Simulation summary

We ran GGA-PBEsol on the neutral point defect V_In (site 1 of 3) in trigonal In3GaAl2Sb6 (P3m1, no. 156) (vs. pure elements, 36 atoms/cell) (remark: doubtful) and found that its defect formation enthalpy ΔHf is 1.83 eV.
We ran GGA-PBEsol on a neutral Li interstitial in SnGe3 (P-4m2) (32-atom cell, Sn-rich) (remark: doubtful: it includes the strain energy of another functional's geometry) and found that its defect formation enthalpy ΔHf is -0.32 eV.
We ran MACE-MPA-0 (machine-learned potential) on the neutral point defect V_Ga (next to 4 P) in rhombohedral ordered GaP0.5As0.5 (R3m, no. 160) (vs. pure elements, 32 atoms/cell) and found that its defect formation enthalpy ΔHf is 2.96 eV.
We ran optB88-vdW on the neutral point defect V_Ti (site 2 of 2) in hexagonal Ti4InC2Sb (P-6m2, no. 187) (vs. pure elements, 32 atoms/cell) (remark: doubtful: it includes the strain energy of another functional's geometry) and found that its defect formation enthalpy ΔHf is 4.37 eV.
When the neutral point defect Zn_Mg in monoclinic ordered Mg0.25Zn0.75O (Pm, no. 6) (vs. pure elements, 32 atoms/cell) is calculated with MACE-MPA-0 (machine-learned potential), the defect formation enthalpy ΔHf is 2.41 eV.
We ran GGA-PBEsol on a neutral B interstitial in Hf3ZrCN3 (Pmm2) (32-atom cell, from the pure elements) (remark: doubtful) and found that its defect formation enthalpy ΔHf is 3.98 eV.
When the neutral point defect V_Pd (next to 6 Pd and 6 Pt) in trigonal PtPd2 (P-3m1, no. 164) (Pd-rich environment, 24 atoms per supercell) is calculated with GGA-PBE, the defect formation enthalpy ΔHf is 0.87 eV.
When a neutral O interstitial in Sc2TiSiO7 (Cm) (33-atom cell, from the pure elements) is calculated with GGA-PBE, the defect formation enthalpy ΔHf is 1.01 eV.
We ran GGA-PBE on the neutral point defect La_i in orthorhombic LaTaO4 (vs. pure elements, 24 atoms/cell) (remark: doubtful: it includes the strain energy of another functional's geometry) and found that its defect formation enthalpy ΔHf is 5.04 eV.
When a neutral C vacancy (next to 1 Ga and 3 V) in GaVC2 (R3m) (28-atom cell, from the pure elements) is calculated with GGA-PBE, the defect formation enthalpy ΔHf is 1.44 eV.
We ran r²SCAN+D4 on a neutral Al-on-Cu antisite in AgCuAl (Imm2) (27-atom cell, from the pure elements) and found that its defect formation enthalpy ΔHf is 0.48 eV.
When the neutral point defect V_Bi (site 2 of 6) in trigonal Bi3Te2Se (P3m1, no. 156) (vs. pure elements, 36 atoms/cell) is calculated with PBE+D3(BJ) (remark: doubtful), the defect formation enthalpy ΔHf is 1.92 eV.